Formula & Symmetry & System & Theory & Remark & Result \\
\hline
beta-Si$_{3}$N$_{4}$ & P6$_{3}$/m, #176 & nearest-neighbor Al$_{\mathrm{Si}}$–Si$_{\mathrm{N}}$ pair, on the N site with 3 Si neighbours at a mean 1.73 Å, net spin 1 μB at charge +3 and 0 μB at charge +2, in a metastable form at charge +2 & DD-r²SCAN & one charge is never the lowest (negative U) & (+3/+2) CTL above the VBM 1.24 eV; (+3/+2) CTL below the CBM 5.71 eV \\
otherwise clean InP(001)-2×4 with mixed dimers & - & reaction AsH2C(CH3)3(g) + Cl* → AsHC(CH3)3* + HCl(g) (exchange with a surface group; the molecule's H atom bonds to the surface group's Cl atom, and the rest of the molecule stays on the surface) at a surface In atom, a neighbouring P bears H, 2.77 nm² cell & r²SCAN+rVV10 & its k-points omit Γ, so the gap may be too wide & top of the slab's occupied states referenced to vacuum before the step -5.05 eV; vacuum-referenced LUMO level of the slab prior to the reaction -3.72 eV; post-reaction HOMO level of the slab relative to E$_{vac}$ (any gaseous by-product removed) -3.91 eV \\
diffusion of the interstitial O along the (103)[010] symmetric tilt grain boundary in C11b WSi2 & - & - & RPBE & not checked against measurements & ΔE$_{seg}$ (reference: same defect in bulk WSi$_{2}$, negative = segregation favored) -1.29 eV \\
amorphous SiO$_{2}$ surface model (OH coverage = 4.1 nm⁻²) & - & band of the O-H stretch of hydrogen-bonded OH bonded to Ru and Si (one mode per cell) at the reacting site before the step O-H* + O-Ru(EtCp)* → (O)2Ru* + EtCpH (earlier: Ru(EtCp)(dmpd) binds at O-H and loses dmpd as Hdmpd; dmpd = 2,4-dimethylpentadienyl), 1.5 nm² cell & r²SCAN+rVV10 & one small patch, and a learned potential made the glass & average length of the bonds undergoing the stretching vibration 0.979 Å; longitudinal Cartesian force constant between the bonded atoms 40.8 eV/Å²; HB length (H...O) 1.76 Å \\
clean bixbyite In$_{2}$O$_{3}$(111) surface & - & surface In atom (bonded to 5 O, and to F of the adsorbate; 0.8 Å below the adsorbate-free surface's top heavy atom; one of 2 alike) beside reacted XeF2 (split into FXe (on O) and F (on In)), coverage 0.56 per nm² & HSE06 ΔSCF on r²SCAN+rVV10 geometries & its lab check passed, but had no case like this; other products may be lower & In 3d5/2 chemical shift referenced to the substrate's own In 3d5/2 line 0.17 eV \\
Si(111) with hydrogen termination & - & reaction SnH4(g) + H* → SnH3* + H2(g) (exchange with a surface group; the molecule's Sn atom gives one of its own H atoms to the leaving group, and takes the surface's) at a surface Si atom, 1.15 nm² cell & r²SCAN+rVV10 & not checked against measurements & ΔE‡ relative to the adsorbed reactants 1.99 eV; saddle-point energy relative to the reactant asymptote 1.84 eV; reverse energy barrier from the product state before desorption 2.34 eV; overall barrier height including desorption, max(E$_{j}$ − E$_{i}$) over all states i and later states j 1.99 eV \\
Sb-substituted AlN in the rocksalt structure (Sb cation-site fraction 4.17%) & - & stress-free, one quasi-random Al46Sb2N48 cell & GGA-PBEsol & not checked against measurements & a-axis lattice constant 4.102 Å \\
C & Fd-3m & Be on C's site next to O on C's site, in its lowest form at each charge & DD-r²SCAN & - & lowest principal value of the elastic dipole tensor for q = -1, E$_{F}$ = E$_{VBM}$ (positive = expansive) 6.2 eV; intermediate principal value of the elastic dipole tensor (positive = expansive) for charge state -1, Fermi level at the VBM 9.5 eV; elastic dipole tensor, max. principal value (q = -1, E$_{F}$ at VBM, > 0 for expansion) 33.4 eV \\
4H-SiC & - & nearest-neighbor Sc$_{\mathrm{Si}}$–C$_{\mathrm{i}}$ pair, on the quasi-cubic site of Si, net spin 1 μB at charge 0 and 0 μB at charge -1, in a metastable form at charge -1 & HSE06 & - & (0/−1) CTL above the VBM 2.04 eV; (0/−1) CTL below the CBM 1.10 eV \\
bare (10$\bar{1}$0)-oriented AlN surface & - & recoil ejection of Al from the surface, kick 50° from the outward normal at a random open azimuth to the Al atom, which has 3 Al-N bonds to the surface and lies 0.21 Å below the highest atom, 0.93 nm² cell at 0 K & r²SCAN & not checked against measurements & single-point removal energy of neutral Al with no geometry optimization 11.73 eV \\
CoAl & Pm$\bar{3}$m, #221 & in compression along [111], other stresses relaxed & RPBE & past the first instability in r2SCAN & true stress in compression at 18% strain 133.1 GPa; true stress in compression at 20% strain 161.6 GPa; true stress in compression at 22% strain 193.7 GPa; true stress in compression at 24% strain 229.1 GPa; true stress in compression at 26% strain 269.1 GPa; true stress in compression at 28% strain 315.3 GPa \\
In-Ga-Zn oxide (amorphous, 3:1:1 metal atomic ratio) & - & Zn atom (bonded to 4 O; 2.68 Å from the defect) at interstitial H (charge +1; as a hydroxyl; nearest metals Ga at 2.4 Å, Zn at 2.4 Å, Zn at 2.7 Å, In at 3.0 Å and In at 3.2 Å) & LAK on r²SCAN geometries & such values missed their lab check; a learned potential made the glass; the sign means little, as η is near 1 & zinc-67 quadrupolar coupling C_Q -27.9 MHz \\
single Zr adatom on the Rh(110) surface & - & - & GGA-PBEsol & the adatom is metastable, as it's lower once it enters or rearranges the surface & adatom–Rh bond length (shortest) at the most stable site 2.52 Å; vertical adatom height in the most favourable adsorption site, referenced to the clean surface's outermost atom 1.29 Å; Bader partial charge at the energetically preferred site 1.33 e; absolute Hirshfeld spin moment of the adatom at its most stable site 0.00 μ_B \\
vacant O site near the interface of SiO$_{2}$ on both polar faces of Al$_{0.25}$Ga$_{0.75}$N & - & 1.1 Å into the amorphous SiO2 from interface 2, the N face, (000-1), of Al0.25Ga0.75N against SiO2, total charge 0, reaction: Si-Si + H2 → Si-H + H-Si & HISS & one path at one site in one model; not checked against measurements & initial-state energy on the reaction path, measured from the bare neutral site and isolated H$_{2}$ 0.02 eV; transition-state energy relative to the isolated neutral site and gas-phase H$_{2}$ 2.65 eV; energy change from the isolated neutral site and gaseous H$_{2}$ to the final state 0.58 eV \\
aminated (001)-oriented monoclinic HfO$_{2}$ with surface densities of 3.8 nm⁻² for bridging NH$_{2}$ and 3.8 nm⁻² for bridging OH & - & surface O atom (bonded to 2 Hf; accepting an H bond from O; 0.7 Å below the adsorbate-free surface's top heavy atom) beside reacted O3 (split into HO2 (with H from the slab, on Hf) and H2NO (with NH2 from the slab, with no bond to the surface)), coverage 0.95 per nm² & PBEsol ΔSCF on r²SCAN+rVV10 geometries & its lab check passed, but had no case like this; the surface is metastable, as it has a lower form; other products may be lower & O 1s binding energy (referenced to the vacuum level of the adsorbate-free surface, calibrated to one measured line) 534.21 eV; O 1s chemical shift referenced to the substrate's own O 1s line -0.60 eV \\
Si diffusion along the (11-23)[1-100] symmetric tilt grain boundary in hcp Ru & - & - & RPBE & the same calculation in r2SCAN missed its lab check & diffusion activation energy along [1$\bar{1}$00], including any defect formation 1.50 eV; diffusion activation energy along [11$\bar{2}$$\bar{2}$], including any defect formation 2.53 eV; activation energy in the easiest direction minus the bulk value -2.52 eV; activation energy of the triple product sδD_gb minus that of bulk diffusion (easiest direction) -3.49 eV \\
the aqueous cleavage of the Si-O bond of SiH2(SiH3)-OH (a cluster model of silicon) by water & - & 3 further explicit waters, in pure water, associative path & PBE0-D3(BJ)/SMD//B3LYP-D4 & this method missed its lab check & ΔG$_{RC}$ relative to isolated reactants (T = 25 °C) 11.0 kJ mol⁻¹; ΔG$_{IM}$ relative to the sum of the isolated reactants (adduct intermediate, T = 25 °C) 88.3 kJ mol⁻¹; Gibbs free energy change from the separated reactants to the product complex at 25 °C 9.4 kJ mol⁻¹ \\
Ruddlesden-Popper Sr$_{5}$Ti$_{4}$O$_{13}$ with 1 La and 1 Na substituting for Sr per 2 formula units & - & lowest arrangement found, stress-free, space group P1 & DD-PBE0 on r²SCAN+rVV10 geometries & not checked against measurements & computed energy gap 3.31 eV \\
amorphous gallium zinc oxide with an atomic Ga:Zn ratio of 1:2 & - & O atom (bonded to 1 Ga and 3 Zn; 2.60 Å from the defect) at an O vacancy holding one H (charge -1; as H on metal; the missing O was bonded to 4 Zn; nearest metals Zn at 1.8 Å, Zn at 1.8 Å, Zn at 2.0 Å, Zn at 2.2 Å and Ga at 3.1 Å) & LAK on r²SCAN geometries & such values missed their lab check; a learned potential made the glass; it may ionize in a larger cell; metals trap two of the electrons, and in HSE06 such forms are almost never as stable as charge +1 & C_Q(¹⁷O) 2.46 MHz \\
Ni(acac)2 adsorbed on Ni/Si-terminated NiSi(111) precovered with 2.6 H per nm² & - & 1.54 nm² cell, acac: acetylacetonate & rev-vdW-DF2 & this method missed its lab check on clean surfaces & E$_{ads}$ (negative if bound) -2.48 eV \\
amorphous indium zinc oxide with an atomic In:Zn ratio of 1:5 & - & Zn atom (bonded to 4 O; 2.51 Å from the defect) at interstitial H (charge -1; as a hydroxyl; nearest metals Zn at 2.5 Å, Zn at 2.5 Å, Zn at 2.6 Å, Zn at 2.7 Å and In at 2.9 Å) & HSE06 on r²SCAN geometries & such values missed their lab check; a learned potential made the glass; it may ionize in a larger cell; metals trap two of the electrons, and in HSE06 such forms are almost never as stable as charge +1; includes a lasting rearrangement of the glass & zinc-67 quadrupolar coupling C_Q 21.0 MHz \\
c-BN & - & nearest-neighbor C$_{\mathrm{N}}$–v$_{\mathrm{B}}$ pair, charge -1, spin 1/2, about Cs symmetry, nucleus: N with 3 B at 1.50 to 1.52 Å, with the most spin, mean of 2 alike & HSE06 & - & ¹⁴N isotropic hyperfine coupling constant 46.5 MHz; nitrogen-14 anisotropic hyperfine parameter (A∥ − a)/2 23.7 MHz; e²Qq/h (¹⁴N) 1.00 MHz; EFG asymmetry parameter η 0.24; Voronoi atomic spin population ρ 0.440 electrons; PAW-sphere s spin population of the atom 0.022 electrons \\
cubic CaF$_{2}$ & - & Pb$_{\mathrm{Ca}}$ center & r²SCAN & the spin is unsure & unpaired electron count at charge +2 0.0; unpaired electron count at charge +1 1; unpaired electron count at charge 0 0.0; unpaired electron count at charge -2 0.0; unpaired electron count at charge -3 1; m$_{loc}$(Pb), q = +1, PAW-sphere projection 0.38 μ_B \\
In-Ga-Zn oxide (amorphous, 2:3:1 metal atomic ratio) & - & Ga atom (bonded to 4 O; 3.51 Å from the defect) at an O vacancy (charge +2; the missing O was bonded to 2 In and 2 Ga; nearest metals Ga at 2.2 Å, In at 2.4 Å, In at 2.5 Å, Ga at 3.0 Å and Ga at 3.3 Å) & r²SCAN & not checked against measurements; a learned potential made the glass; without the cell's charged background, about 0.2 eV higher per unit of positive charge; with the core hole its sign may differ & Ga 1s XPS binding energy shift (initial-state approximation) referenced to the mean of all Ga sites in the defect-free film -0.03 eV; ΔE$_{B}$(Ga 1s, initial state) with respect to the same site in the defect-free cell -0.02 eV \\